Calculated properties

compound, case, method, remark, result
"NH₂/NH-terminated amorphous Si₃N₄ (4.3 NH₂/nm², 4.3 NH/nm²)", "bis(ethylbenzene)molybdenum adsorbed on a full inhibitor layer of acetylacetone (enol) (bound by Hacac + NH2* → C5H7O2* + NH3; 3.4 per nm²), less one molecule per cell,, 1.16 nm² periodic slab model", r2SCAN+rVV10, crowded by its periodic images; one patch of a glass that a learned potential made; the slab has a lower form, shortest distance from the molecule's H to an inhibitor's O 2.46 Å; height of the precursor's Mo above the undisturbed layer's top heavy atom 2.0 Å; net Bader charge of the adsorbed molecule 0.01 e
a-SiO₂ with an OH site density of 4.1 sites/nm², "tricarbonyl(trimethylenemethane)ruthenium adsorbed on a full inhibitor layer of pivalic acid (bound by tBuCOOH + OH* → C5H9O2* + H2O; 2.8 per nm²), 1.45 nm² periodic slab model", r2SCAN+rVV10, one patch of a glass that a learned potential made; the slab has a lower form, shortest distance from the molecule's H to an inhibitor's O 2.47 Å; height of the precursor's Ru above the undisturbed layer's top heavy atom 0.0 Å; net Bader charge of the adsorbed molecule 0.00 e